First-principles data

r2SCAN with HSE06 band edges run on Zn2Ti3O8 (P4332), Dy on Zn's site, in the growth that favours it most (remark: further charges may be stable) finished: defect formation energy at the valence band maximum (q = +1) = -2.24 eV, defect formation energy at the valence band maximum (q = 0) = 1.96 eV
r2SCAN with HSE06 band edges run on ZnRh2Se4 (Fd-3m), Zn on Rh's site, in the growth that favours it most (remark: further charges may be stable) finished: defect formation energy at the valence band maximum (q = 0) = 1.09 eV, defect formation energy at the valence band maximum (q = -1) = 1.61 eV